Simulation summary

According to PET-OMat-S (machine-learned potential), Al<sub>7</sub>N<sub>3</sub>Sb<sub>4</sub> (space group R3, No. 146) has a polycrystalline shear modulus in the Voigt-Reuss-Hill approximation of 36.77 GPa, a polycrystalline Young's modulus (Hill) of 95.77 GPa, an elastic constant C<sub>11</sub> of 144.9 GPa, an elastic constant C<sub>12</sub> of 38.37 GPa, an elastic constant C<sub>13</sub> of 49.99 GPa and an elastic constant C<sub>33</sub> of 162.3 GPa.
At the PET-MAD-S 1.6 (machine-learned potential) level, InGa3P2Sb2 (space group P-4m2) (-3% biaxial strain in the (001) plane) shows a lowest zone-center optical phonon frequency (negative if imaginary) of 53.28 cm-1.
According to r2SCAN+D3(BJ), AlAu<sub>2</sub>Ti (space group P4/mmm, No. 123) has a net magnetization of 0.3 μB per atom.
At the MS2 level, AcAgOTe (space group P4/nmm, No. 129) shows a ΔH<sub>f</sub> of -2.0 eV/atom.
According to DFT (PBEsol), AgIrLa<sub>2</sub> (space group R3m, No. 160) has a B<sub>0</sub> of 57 GPa.
At the DFT (r2SCAN) level, Al<sub>3</sub>BGaP<sub>5</sub> (space group R3m, No. 160) (+2% biaxial strain in the (0001) plane) (remark: without LO-TO splitting) shows a maximum zone-center phonon frequency (no LO-TO splitting) of 725 cm-1.
At the hybrid DFT (HSE06) level, RbAcS2 (space group P63/mmc) shows a calculated smallest direct gap of 3.927 eV, a hole effective mass m<sub>h</sub>* harmonically averaged over directions of 2.197 m0, a polycrystalline shear modulus in the Voigt-Reuss-Hill approximation of 19.54 GPa, a polycrystalline Young's modulus (Hill) of 49.47 GPa, an elastic constant C<sub>11</sub> of 72.90 GPa and an elastic constant C<sub>12</sub> of 24.85 GPa.
According to AM05, ScGaAl2O6 (space group R3m) has an electron effective mass of 0.44 m0.
At the DFT (PBEsol) level, Au<sub>2</sub>BaSi<sub>2</sub> (space group I4/mmm, No. 139) shows a B<sub>0</sub> of 91 GPa.
According to PET-OMat-S (machine-learned potential), CuNa<sub>2</sub>S<sub>4</sub>Ta (space group I-42m, No. 121) has an average volume per atom of 24 Å3/atom.
According to DFT-LDA, Cl<sub>2</sub>GaO<sub>2</sub>Tl (space group C2/c, No. 15) has a ΔH<sub>f</sub> of -1.4 eV/atom.
According to rSCAN, Rb<sub>2</sub>ZnCl<sub>4</sub> (rubidium tetrachlorozincate) (space group I4/mmm, No. 139) has a hole effective mass m<sub>h</sub>* harmonically averaged over directions of 0.942 m0.
According to DFT (r2SCAN), Li<sub>2</sub>NaSb (space group R3m, No. 160) has a calculated bandgap of 1.0 eV.
According to DFT (PBEsol), TaW7 (space group P4/mmm) (remark: doubtful) has an average DOS within approximately ±0.2 eV of the Fermi level of 0.361 states/eV per atom.
At the DFT (PBEsol) level, AgAl<sub>4</sub>AuCa<sub>6</sub> (space group I4/mmm, No. 139) shows an average volume per atom of 24 Å3/atom.
According to DFT (PBEsol), As<sub>2</sub>HfRu<sub>2</sub> (space group I4/mmm, No. 139) (on the lattice of HfRu2P2) (remark: without LO-TO splitting) has a maximum zone-center phonon frequency (no LO-TO splitting) of 456 cm-1.
At the DFT-LDA level, CsInS<sub>2</sub> (space group I-4m2, No. 119) (remark: doubtful) shows a hole effective mass m<sub>h</sub>* harmonically averaged over directions of 1.188 m0.
According to r2SCAN+D3(BJ)-ATM, AuGe<sub>2</sub>InLa (space group I-4m2, No. 119) has an average volume per atom of 22 Å3/atom.
At the PET-MAD-S 1.6+D3(BJ) (machine-learned potential) level, ClFILa (space group R3m, No. 160) (+0.75% biaxial strain in the (0001) plane) shows an average volume per atom of 28 Å3/atom.
At the hybrid DFT (HSE06) level, Cu6TaVSe8 (space group P-4m2) shows a calculated smallest direct gap of 2.085 eV.
According to GFN1-xTB (tight binding), Pd<sub>7</sub>V (space group I4/mmm, No. 139) (remark: without LO-TO splitting) has a maximum zone-center phonon frequency (no LO-TO splitting) of 203 cm-1.
At the PBEsol0+SOC level, Ba3Sr4O7 (space group Immm) (-2.4% uniaxial strain along [001]) shows a calculated smallest direct gap of 4.408 eV.
At the DFT (PBEsol) level, B<sub>3</sub>InP<sub>2</sub>Sb<sub>2</sub> (space group P3m1, No. 156) shows a ΔH<sub>f</sub> of 0.3 eV/atom.
At the hybrid DFT (HSE06) level, Al<sub>3</sub>PdSr (space group I4mm, No. 107) (+2.25% shear strain between [001] and [110]) (remark: without LO-TO splitting) shows a maximum zone-center phonon frequency (no LO-TO splitting) of 291 cm-1.